Simulation summary

NbVO5 (niobium vanadium oxide) [Cm], (001) biaxial strain, ε = -1.6% by GGA-PBEsol (remark: without LO-TO splitting) => highest Γ-point phonon frequency 989 cm⁻¹